DFT (PBEsol) gives Pd_Au in Y5Rh2Au (space group Fmmm) (1/4 substitution) a substitutional energy of 0.2 eV.
DFT (PBEsol) predicts that ScZr3Co8 (space group R3m) has a mean density of states in a window of roughly ±0.4 eV centred on E_F of 1.242 states/eV per atom.
AM05 gives InAlN2 (0 1 0) (space group Pna2_1) (t_film = 13.3 Å) an ionization energy of 5.4 eV.
HSE06+SOC gives the (11-20) surface of KPrTe2 (space group R-3m) (4.6 Å film) a net magnetization of 0.5 Bohr magnetons per atom.